orthorhombic Nb₂WRuN₃(100) surface (Imm2), film 4.2 angstroms in thickness; PBEsol; density of states N(E) averaged over approximately EF ± 0.2 eV: 0.708 states/eV per atom
monoclinic TiTaSi₄(010) surface (P2₁/m), film 3.6 angstroms in thickness; LDA; density of states N(E) averaged over approximately EF ± 0.2 eV: 0.568 states/eV per atom
tetragonal Au₂Cu₂InSn(100) surface (I4mm), film 8.0 angstroms in thickness; LDA; density of states N(E) averaged over approximately EF ± 0.2 eV: 0.369 states/eV per atom
orthorhombic RuCuAl₂(110) surface (Cmme), film 6.4 angstroms in thickness; PBEsol; density of states N(E) averaged over approximately EF ± 0.2 eV: 0.509 states/eV per atom
AuInSn₂, thin film exposing the (110) face, ≈7-Å-thick layer, indices in the ordered crystal's lattice basis; WC (remark: doubtful); density of states N(E) averaged over approximately EF ± 0.2 eV: 0.484 states/eV per atom
tetragonal Co₂Sb(100) surface (P4/nmm), film 3.7 angstroms in thickness; LDA; density of states N(E) averaged over approximately EF ± 0.2 eV: 1.254 states/eV per atom; spin polarization near EF: -65.47 %; maximum atom-resolved spin moment: 1.597 Bohr magnetons
rhombohedral PdPtTe₂ (R3m); PBE; density of states N(E) averaged over approximately EF ± 0.2 eV: 0.491 states/eV per atom; average vF: 7.520 10⁵ m/s
CoN (F-43m), (110) surface, 6.0 Å film; PW91; density of states N(E) averaged over approximately EF ± 0.2 eV: 0.783 states/eV per atom
NiAu (R-3m), (10-10) surface, 6.5 Å film; PBEsol; density of states N(E) averaged over approximately EF ± 0.2 eV: 1.600 states/eV per atom; spin polarization near EF: -74.45 %; maximum atom-resolved spin moment: 0.722 Bohr magnetons
trigonal NbTaC (P3m1); PBE; density of states N(E) averaged over approximately EF ± 0.2 eV: 0.285 states/eV per atom; average vF: 3.261 10⁵ m/s
orthorhombic Ta₂CN(100) surface (Imm2), film 6.0 angstroms in thickness; r²SCAN+SOC; density of states N(E) averaged over approximately EF ± 0.2 eV: 0.560 states/eV per atom
BaSrRh4Ge4 (C2/m); PBE; density of states N(E) averaged over approximately EF ± 0.2 eV: 0.284 states/eV per atom
cubic RuFe (Pm3̄m); PBEsol; density of states N(E) averaged over approximately EF ± 0.2 eV: 1.423 states/eV per atom; average vF: 3.649 10⁵ m/s; spin polarization near EF: -13.19 %; maximum atom-resolved spin moment: 2.508 Bohr magnetons
monoclinic Ti₂CuAl₃(010) surface (Cm), film 7.7 angstroms in thickness; r2SCAN; density of states N(E) averaged over approximately EF ± 0.2 eV: 0.881 states/eV per atom
epsilon-TaN(101̄0) surface (P6̄2m), film 12.0 angstroms in thickness; PBEsol; density of states N(E) averaged over approximately EF ± 0.2 eV: 0.344 states/eV per atom
tetragonal IrO₂ (P4₂/mnm); LDA; density of states N(E) averaged over approximately EF ± 0.2 eV: 0.502 states/eV per atom